Calculated properties

Within r2SCAN meta-GGA, C on Si's site next to Zr on Si's site in alpha-quartz SiO2 (P3221) (charge 0, atom: Zr with 4 O at 1.93 to 1.97 Å, part of the defect) is found to have a QTAIM atomic charge of Zr in the ground state of 2.64 e. Within r2SCAN meta-GGA, the vacancy-fluorine pair (VO–FO) in m-ZrO2 (charge state -1, at two O sites coordinated by 4 Zr at 2.15–2.27 Å and 3 Zr at 2.05–2.16 Å, respectively) is found to have a net atomic charge from Bader analysis for one Zr atom 1.3 Å from the center of the defect of 1.77 e, a net atomic charge from Bader analysis for one O atom 2.0 Å from the center of the defect of -1.37 e, a net atomic charge from Bader analysis for one O atom 2.1 Å from the center of the defect of -1.32 e, a net atomic charge from Bader analysis for one Zr atom 2.4 Å from the center of the defect of 2.18 e, a net atomic charge from Bader analysis for one Zr atom 2.6 Å from the center of the defect of 2.27 e and a net atomic charge from Bader analysis for one O atom 2.9 Å from the center of the defect of -1.38 e.